Al4NAs3 in Pmm2, on the lattice of Ga4NAs3 by DFT (PBEsol) -> minimum optical phonon frequency ω_min at the Γ point (imaginary modes negative) 80.23 cm-1